Formula & Symmetry & Case & Method & Remark & Result & experiment \\
\hline
Ni$_2$CuAl$_3$ & P3m1 & - & MACE-MPA-0 (machine-learned potential) & without LO-TO splitting & highest Γ-point phonon frequency 333 1/cm & - \\
NaN$_3$ & R-3m & - & MACE-MPA-0 (machine-learned potential) & - & enthalpy of formation -0.2 eV/atom & formation enthalpy 5.19 kcal/mol (298 K) \\
SbTe & Fm-3m & - & DFT-HSE06 & - & density of states N(E) averaged over approximately E$_F$ ± 0.2 eV 0.594 states/eV per atom; average electron speed at the Fermi level 14.57 10⁵ m/s & - \\
AuSn2Sb3 & Cc & - & DFT-r2SCAN & - & enthalpy of formation 0.0 eV/atom & - \\
Hf$_3$Br$_2$Cl$_4$ & P3m1 & -2.25% biaxial strain in the (0001) plane, other dimensions held & HSE06+D3 & doubtful: two programs disagree under rev-vdW-DF2 & total energy per atom referenced to zero strain 14.09 meV atom⁻¹ & - \\
Co2RuAl4 & R3m & - & r2SCAN+rVV10 & - & magnetization M 0.5 μ_B/atom & - \\
ordered Zr$_{0.25}$Ti$_{0.75}$Se$_3$ & Cm & -1% uniaxial strain along [100] & GFN1-xTB (tight binding) & - & computed band gap 0.0 eV & - \\
Ca$_2$CrNbO$_6$ & C2/m & - & MACE-MPA-0+D3(BJ) (machine-learned potential) & - & polycrystalline shear modulus in the Voigt-Reuss-Hill approximation 79.78 GPa; VRH-averaged elastic modulus E 207.6 GPa; polycrystalline Poisson's ratio ν (Hill average) 0.301; longitudinal acoustic velocity (polycrystalline average) 7.891 km s⁻¹; v$_t$ (polycrystal) 4.211 km s⁻¹; θ$_D$ from the mean sound velocity 614.3 K & - \\
Mn$_2$Fe$_3$Pt$_2$Ni$_3$ & P4/mmm & - & DFT-r2SCAN & not the ground state & magnetization M 1.9 μ_B/atom & - \\
NiHf & R-3m & - & DFT-r2SCAN & - & D$_{calc}$ 11.73 g/cm^3; avg. NN distance r$_{NN}$ 2.598 Å; unit-cell parameter a 3.332 Å; c-axis lattice parameter 10.48 Å; closest interatomic contact involving nickel 2.598 Å & - \\
ZrSnSSe$_3$ & - & two-dimensional structure, +1% uniaxial strain in its plane, at right angles to a shortest lattice vector & DFT-PBEsol & doubtful & workfunction 5.9 eV & - \\
Ni$_2$AgAl$_4$ & R-3m & - & DFT-PBEsol & - & elastic stiffness constant C$_{33}$ 181.8 GPa; elastic stiffness constant C$_{44}$ 45.88 GPa; polycrystalline Poisson's ratio ν (Hill average) 0.386; longitudinal acoustic velocity (polycrystalline average) 5.178 km s⁻¹; v$_t$ (polycrystal) 2.230 km s⁻¹; θ$_D$ from the mean sound velocity 299.8 K & - \\
Mn$_2$FeNi$_2$CoAl$_2$ & P-4m2 & - & PET-OMat-S (machine-learned potential) & - & polycrystalline shear modulus in the Voigt-Reuss-Hill approximation 85.07 GPa; VRH-averaged elastic modulus E 220.0 GPa; elastic stiffness constant C$_{11}$ 326.5 GPa; elastic stiffness constant C$_{12}$ 56.60 GPa; elastic stiffness constant C$_{13}$ 148.6 GPa; elastic stiffness constant C$_{33}$ 233.5 GPa & - \\
La$_2$Au$_6$In & Fm-3m & - & PET-MAD-S 1.6 (machine-learned potential) & - & bulk modulus K 93 GPa & - \\
ordered InHf$_{0.5}$Zr$_{0.5}$F$_5$ & Cm & - & DFT-PBEsol & - & V/N 21 Å3/atom & - \\
Fe$_5$Te$_4$ & I4/m & - & DFT-PBEsol & - & V/N 18 Å3/atom & - \\
In$_3$Ag$_2$Co$_2$Sb$_3$ & P3m1 & -2.4% uniaxial strain along [1-100] & HSEsol+SOC & - & V/N 20 Å3/atom & - \\
La2Mn2Al2C & C2/m & spins ferromagnetic & BEEF-vdW & - & magnetization M 0.4 μ_B/atom & - \\
H$_4$Pb$_2$CuO$_4$Cl$_2$ & P4mm & - & DFT-PBEsol & - & enthalpy of formation -1.1 eV/atom & - \\
Fe$_2$WCSn & P4/mmm & on the lattice of Fe2CrCSn & PBEsol+DMFT & - & highest long-lived on-site d-electron moment in the paramagnetic (PM) phase 1.317 Bohr magnetons; largest instantaneous d-shell magnetic moment 2.042 Bohr magnetons; quasiparticle mass enhancement 3.600 & - \\
2H-GaAs & - & -3% biaxial strain in the (11-20) plane & MN15 & - & computed band gap 2.5 eV & unstrained GaAs (F-43m): band gap 1.43 eV (bulk) \\
CoPt$_2$PdGe$_4$ & Pm & - & DFT-PBEsol & - & unit-cell parameter a 5.547 Å; b-axis lattice constant 3.607 Å; c-axis lattice parameter 6.070 Å; D$_{calc}$ 11.57 g/cm^3; avg. NN distance r$_{NN}$ 2.427 Å; lattice parameter β (conventional cell) 90.19 degrees & - \\
HfMnAu6 & C2/m & +3.6% uniaxial strain along [010], other dimensions held & DFT-PBEsol & - & magnetization M 0.5 μ_B/atom & - \\
Ti$_2$Si & I4/mcm & - & DFT-r2SCAN & - & V/N 15 Å3/atom & - \\
SiI$_3$F & Pnma & at 4.5 GPa & r2SCAN+SOC & - & computed smallest direct gap 2.917 eV & - \\
MoAg$_7$ & I4/mmm & - & DFT-PBEsol & not the ground state & bulk modulus K 119 GPa & - \\
CH$_3$Br & Cmc2$_1$ & - & rVV10 & - & lowest zone-centre optic mode frequency (negative when imaginary) 48.97 1/cm & - \\
Ti2Rh2ZnCu & C2/m & - & MACE-MPA-0 (machine-learned potential) & - & V/N 15 Å3/atom & - \\
Ta$_3$Zr$_2$Fe$_2$ & C2/m & -1.2% biaxial strain in the (001) plane & DFT-r2SCAN & - & density of states N(E) averaged over approximately E$_F$ ± 0.2 eV 0.760 states/eV per atom; total energy per atom referenced to zero strain 3.124 meV atom⁻¹; average in-plane stress (σ$_{xx}$ + σ$_{yy}$)/2 (tensile > 0) -2.527 GPa & - \\
BaLaFe$_2$O$_6$ & P4/mmm & - & PET-OMat-S (machine-learned potential) & - & lowest zone-centre optic mode frequency (negative when imaginary) 59.60 1/cm & - \\
BaZn$_2$Si$_2$O$_7$ & Cmcm & +4.5% shear strain between [100] and [001] & DFT-HSE06 & - & onset energy of strong light absorption (abs. coeff. 10/μm) 6.849 eV; reflectance R at λ = 589 nm 6.035 %; refractive index n (λ = 589 nm) 1.651; 589 nm extinction coefficient 0.000; refractive index n (λ = 193 nm) 1.898; 193 nm extinction coefficient 0.102 & - \\
SrScS2 & R-3m & - & DFT (LDA) & - & density of states N(E) averaged over approximately E$_F$ ± 0.2 eV 0.409 states/eV per atom; average electron speed at the Fermi level 5.409 10⁵ m/s & - \\